gas-phase protolysis Ti(N(CH3)2)4 + (CH3)3CNH2 → Ti((CH3)3CNH)(N(CH3)2)3 + HN(CH3)2 by ωB97X-D3(BJ) → interatomic distance R(Ti-N) of the newly created bond in the first product 1.91 Å, Mayer bond index for the Ti-N bond formed in the first product 1.03, q_Hirshfeld(Ti) in product 1 0.50 e, length of the newly formed H–N bond in the second product 1.01 Å, Mayer bond order between the newly bonded H and N atoms in the second product 0.98
hydroxylated m-ZrO2(-111) slab with 4.5 bridge-bonded OH per nm² of surface, N atom (bonded to 2 C and Hf) of intact adsorbed HfCp(NMe2)3, coverage 0.75 per nm² by HSE06 ΔSCF on r²SCAN+rVV10 geometries (remark: its lab check passed, but had no case like this; partly dissociated, with a bond stretched by over 18%; at best metastable, as a reacted form is lower; a bond of the surface opens) → N 1s core ionization energy (relative to the vacuum level of the surface with no adsorbate, calibrated using one experimental peak) 401.89 eV
4H-SiC, magnesium substituting for silicon adjacent to a vacant carbon site (MgSi–VC), 4H polytype, charge -1, Cs symmetry, local vibrational mode: the 3rd highest of 3, mostly of atoms other than the defect's Mg, in a phonon gap by HSE06 at r²SCAN's lattice (remark: its lab check passed, but had no case like this) → vibrational frequency in the harmonic approximation 686 1/cm
zero-bias junction of FE ZrO2(001) (Pca2_1) with Ti-terminated TiN(111) on both sides, 8 cation planes thick, rock-salt TiN strained to fit the film, abrupt single-domain model, polarization counted from cubic fluorite, with 1 O removed for each outermost cation at its top interface, polarized away from the top interface by TASK on r²SCAN+rVV10 geometries (remark: the same calculation in HSE06 missed its lab check; a band edge is near the Fermi level in r2SCAN+rVV10, so carriers may spill into the film; electrons in the film probably pin an interface's barrier) → electron SBH at the interface on the tail side of the polarization vector 1.37 eV, electron barrier Φe at the interface with positive bound polarization charge 0.27 eV, p-type SBH (polarization away from the interface) 3.78 eV, hole barrier Φh at the interface with positive bound polarization charge 4.88 eV